DFT results

| Crystal | System | Theory | Remark | Barrier to migrate 10 Å from its lowest site [eV] |
|---|---|---|---|---|
| interstitially incorporated Mo in amorphous SiO$_{2}$ | q = +1 e, averaged over the simulation cells | r²SCAN+rVV10 on r²SCAN geometries | the same calculation in r2SCAN missed its lab check; a learned potential made the glass | 1.17 |
| excess Al atom in borophosphosilicate glass with B/Si = 3/14 and P/Si = 2/14 | q = +1 e, averaged over the simulation cells | r2SCAN meta-GGA | not checked against measurements; the glass is a bond-switching model | 4.89 |
| interstitially incorporated Ir in amorphous Al$_{2}$O$_{3}$ | q = 0 e, averaged over the simulation cells | r²SCAN+rVV10 on r²SCAN geometries | not checked against measurements; a learned potential made the glass; a lower path may be missing | 2.96 |
| interstitially incorporated Na in amorphous Si$_{3}$N$_{4}$ | q = +1 e, averaged over the simulation cells | r²SCAN+rVV10 on r²SCAN geometries | not checked against measurements; a learned potential made the glass; the guest binds to a flaw of the glass in some cells; a lower path may be missing | 3.38 |
| interstitially incorporated Bi in amorphous SiO$_{2}$ | q = 0 e, averaged over the simulation cells | PBEsol on r²SCAN geometries | not checked against measurements; a learned potential made the glass; charge or spin leaves the guest in some cells | 1.79 |
| one excess La atom in amorphous carbon hydrogenated to 36 at.% H | q = 0 e, averaged over the simulation cells | r²SCAN+rVV10 on r²SCAN geometries | not checked against measurements; the glass is a bond-switching model; charge or spin leaves the guest in some cells; a lower path may be missing | 2.50 |
| interstitial Al in amorphous SiOCN containing 11% H | q = +1 e, averaged over the simulation cells | r2SCAN meta-GGA | not checked against measurements; the glass is a bond-switching model | 3.03 |
| an extra Mo atom in hydrogenated amorphous carbon (a-C:H) with 36% H | charge 0, mean over cells | HSE06 on r²SCAN geometries | not checked against measurements; the glass is a bond-switching model; an electronic state is unsure; a lower path may be missing | 4.52 |
| an extra Co atom in amorphous HfO2 | charge 0, mean over cells | r2SCAN meta-GGA | not checked against measurements; a learned potential made the glass; a lower path may be missing | 1.94 |
| interstitial Co in amorphous SiOCN containing 11% H | q = +1 e, averaged over the simulation cells | r2SCAN meta-GGA | not checked against measurements; the glass is a bond-switching model | 1.17 |
| interstitially incorporated Na in amorphous Al$_{2}$SiO$_{5}$ | q = +1 e, averaged over the simulation cells | HSE06 on r²SCAN geometries | not checked against measurements; a learned potential made the glass | 1.60 |
| interstitially incorporated Mg in amorphous Zr$_{2}$Al$_{2}$O$_{7}$ | q = +2 e, averaged over the simulation cells | HSE06 on r²SCAN geometries | not checked against measurements; a learned potential made the glass | 2.62 |